We ran r2SCAN+rVV10 on the point defect v_Ni^{×} in intermetallic VFe2Ni (space group P4/mmm) (calculated in a cell of 32 atoms) (remark: doubtful) and found that its DOS within ~0.4 eV of EF is 0.596 states/eV per atom, its spin polarization near EF is -82.56 %, its total spin moment per cell is 22.21 Bohr magnetons and its maximum local spin moment is 2.507 Bohr magnetons.